First-principles data

[DFT-r2SCAN] Cs2AgCl7 (space group I4/mmm), +1.6% uniaxial strain along [001]: avg. transverse strain εT = -0.123 %
[DFT-r2SCAN] CsRb3K2As2 (space group P3m1), -1% uniaxial strain along [0001]: avg. transverse strain εT = 0.181 %
[DFT-r2SCAN] ordered Ga0.5Al0.5P0.5As0.5 (space group R3m, no. 160), -2% uniaxial strain along [0001]: avg. transverse strain εT = 0.397 %
[DFT-r2SCAN] Mo1 N1 Zr1 (space group P4/nmm, no. 129), -0.5% uniaxial strain along [110]: avg. transverse strain εT = 0.115 %
[DFT-r2SCAN] ordered Ba0.5Sr1.5Zn (space group P4mm, no. 99), +2% uniaxial strain along [001]: avg. transverse strain εT = -0.316 %
[DFT-r2SCAN] C40 CrSi2 (space group P6222), -2.4% uniaxial strain along [0001]: avg. transverse strain εT = 0.554 %
[DFT-r2SCAN] Ca1 Pt2 Y1 (space group P4/mmm, no. 123), +0.75% uniaxial strain along [001]: avg. transverse strain εT = -0.207 %
[DFT-HSE06] C1 Mg1 N2 (space group P63/mmc, no. 194), -1.2% uniaxial strain along [1-100]: avg. transverse strain εT = 0.227 %
[DFT-r2SCAN] Ga2Te5 (space group I4/m), -1.2% uniaxial strain along [001]: avg. transverse strain εT = 0.333 %
[rVV10] 1T-NbSe2, -0.75% uniaxial strain along [1-100]: avg. transverse strain εT = 0.190 %
[DFT-r2SCAN] Al2 Ru1 (space group I4/mmm, no. 139), +0.75% uniaxial strain along [001]: avg. transverse strain εT = -0.205 %
[DFT-r2SCAN] Pd1 Sb1 Sr1 (space group P-6m2, no. 187), +2% uniaxial strain along [1-100]: avg. transverse strain εT = -0.679 %
[r²SCAN+D3(BJ)] Pt3 S1 Se2 Te3 (space group P3m1, no. 156), +2% uniaxial strain along [1-100]: avg. transverse strain εT = -1.118 %
[DFT-PBEsol] Cl6 In1 Sc1 Tl2 (space group R3, no. 146), -3% uniaxial strain along [1-100]: avg. transverse strain εT = 1.598 %
[DFT-r2SCAN] ordered GaAs0.5Sb0.5 (space group P3m1, no. 156), +2.4% uniaxial strain along [11-20]: avg. transverse strain εT = -0.552 %
[DFT-r2SCAN] Ag1 O2 Sr1 (space group P4/mmm, no. 123), -0.8% uniaxial strain along [001]: avg. transverse strain εT = 0.060 %
[DFT-r2SCAN] C2 Cr1 Mo1 Ta1 V1 (space group P4mm, no. 99), +1% uniaxial strain along [110]: avg. transverse strain εT = -0.175 %
[DFT-r2SCAN] Al1 Sb1 Te1 Zn1 (space group R3m, no. 160), -1% uniaxial strain along [1-100]: avg. transverse strain εT = 0.258 %
[DFT-r2SCAN] Ba1 O2 Zn1 (space group P3121, no. 152), -3.6% uniaxial strain along [0001]: avg. transverse strain εT = 1.182 %
[DFT-r2SCAN] Au1 In2 Ti1 (space group P4/mmm, no. 123), -1.2% uniaxial strain along [001]: avg. transverse strain εT = 0.427 %
[DFT-r2SCAN] Cd1 Cl6 Na2 Pb1 (space group R3, no. 146), +0.5% uniaxial strain along [1-100]: avg. transverse strain εT = -0.177 %
[r²SCAN+D3(BJ)] ordered Hf0.8Ti0.2S1.2Se0.8 (space group P3m1, no. 156), -0.5% uniaxial strain along [1-100]: avg. transverse strain εT = 0.093 %
[DFT-r2SCAN] hcp Al (space group P63/mmc, no. 194), -0.8% uniaxial strain along [0001]: avg. transverse strain εT = 0.143 %
[DFT-r2SCAN] Ga1 In1 Te1 (space group P3m1, no. 156), -1% uniaxial strain along [0001]: avg. transverse strain εT = 0.471 %
[DFT-r2SCAN] Al1 Ba1 Cu1 Si2 (space group I-4m2, no. 119), -0.8% uniaxial strain along [001]: avg. transverse strain εT = 0.234 %
[DFT-r2SCAN] Ag1 Mg1 Rb1 Te2 (space group I-4m2, no. 119), +0.5% uniaxial strain along [001]: avg. transverse strain εT = -0.099 %
[DFT-r2SCAN] Fe1 Ni1 Pt2 (space group P4/mmm, no. 123), -2.25% uniaxial strain along [001]: avg. transverse strain εT = 0.828 %
[DFT-r2SCAN] ScInN2 (space group P-4m2), +1.5% uniaxial strain along [001]: avg. transverse strain εT = -0.578 %
[DFT-PBEsol] Al2 Ga2 N3 P1 (space group P3m1, no. 156), +1.6% uniaxial strain along [1-100]: avg. transverse strain εT = -0.411 %
[DFT-r2SCAN] B2 Ir2 La1 N1 (space group I4/mmm, no. 139), +1.6% uniaxial strain along [001]: avg. transverse strain εT = -0.518 %
[DFT-r2SCAN] Ge1 Ni3 (space group P63/mmc, no. 194), +2.4% uniaxial strain along [1-100]: avg. transverse strain εT = -0.703 %
[DFT-r2SCAN] Ag4 Pd4 Pt1 (space group I4/mmm, no. 139), -2% uniaxial strain along [001]: avg. transverse strain εT = 0.906 %